According to r2SCAN on r2SCAN+rVV10 geometries, a surface Mo atom (bonded to 10 Mo, and to B of the adsorbate; level with the adsorbate-free surface's top heavy atom) beside the adsorbed product of the step BH3 → BH2* + H* on adsorbate-free Mo (110) facet (coverage 0.89 per nm²) (remark: the product may have lower forms) has a Bader charge of Mo (ground state) of 0.10 e and a Bader charge of Mo (with the core hole, counting its charge) of -0.34 e.